Calculated properties

ωB97X-D3(BJ) predicts that gaseous Co(OH)2⁺ (quintet, cation of: dihydroxocobalt) has a Co–O interatomic distance (central atom to ligand) of 1.680 Å and a ∠O–Co–O of 179 degrees.
ωB97X-D3(BJ) gives gaseous Co(OMe)2 (name: dimethoxocobalt) a Co–O interatomic distance (central atom to ligand) of 1.733 Å and a ∠O–Co–O of 180 degrees.